First-principles data

[PET-MAD-S 1.6+D3(BJ) (machine-learned potential)] Y3Sc2In2N7 (space group Imm2), Sn substituting for In (site 2 of 2), 1 in 4: substitution energy = 0.20 eV
[WC] wadsleyite (Mg2O4Si), B substitutional on Si, 1 in 4 (remark: doubtful: it includes the strain energy of another functional's geometry): substitution energy = 4.13 eV
[SevenNet-l3i5 (machine-learned potential)] Fe11Si (space group #12), Co substitutional on Fe (site 1 of 5), 1 in 33: substitution energy = 0.02 eV
[PBEsol] Ag3Au13 (space group #38), Cu substitutional on Ag (next to 2 Ag and 10 Au), 1 in 6: substitution energy = 0.20 eV